{"compound": "scandium titanium nitride ScTiN2", "space_group": "P4/mmm, tetragonal", "system": "under an applied pressure of 10 GPa", "method": "PET-OMat-S (machine-learned potential)", "volume [Å³/atom]": 10.1}